First-principles data

Within a constant relaxation time in r2SCAN with spin-orbit coupling, NaCuSe in P4/nmm (temperature: 300, doping: 20) is found to have a Seebeck coefficient with 10²⁰ electrons per cm³ at 300 K from the bands alone of -25 μV/K and a Seebeck coefficient with 10²⁰ holes per cm³ at 300 K from the bands alone of 197 μV/K.

Os$_2$Sc$_3$Si in Fd$\bar{3}$m was studied in DFT (r2SCAN) (remark: the magnetic order is undecided), where its largest atomic moment equals 0.06 μB, its magnetisation equals 0.06 T and its size of the spin polarisation at Fermi level equals 8 %.

F$_6$FeTl in R$\bar{3}$ was studied in PBE0, where its net moment equals 0.00 μB/atom.

Within hybrid DFT (HSE06), ordered Cs$_{0.5}$Rb$_{0.5}$I in R$\bar{3}$m is found to have a net moment of 0.00 μB/atom.

Within HSE06 with spin-orbit coupling, ZnInSnN3 in C222 is found to have an excess of the least direct gap over the band gap by HSE06 with spin-orbit coupling of 0.00 eV and a narrowing of HSE06's band gap by spin-orbit coupling of 0.00 eV.

Within DFT (r2SCAN), Th3Mn2Fe5Co2 in C2/m is found to have a volume of 16.7 Å³/atom.

CsCuF$_6$Fe in C2/m was studied in r2SCAN+U, where its largest atomic moment equals 4.05 μB, its magnetisation equals 0.00 T and its lead of parallel spins over the best other order equals -37.4 meV per magnetic atom.

Within r2SCAN+rVV10, ReNF5 in P-1 is found to have a computed band gap of 1.55 eV.

Within r2SCAN+U, CaCrO$_4$Sm in Cmc2$_1$ is found to have an energy of formation of -3.18 eV/atom.

Within DFT (r2SCAN), C$_2$CoLa in Cc is found to have an energy of formation of -0.31 eV/atom.

Within DFT-PBEsol, GeNiU in Pnma is found to have a density of 12.93 g/cm³ and a states at Fermi level of 1.19 per eV per atom.

AlNdO$_6$Te in P312 was studied in r2SCAN+rVV10 (remark: 4f moments left out), where its net moment equals 0.00 μB/atom.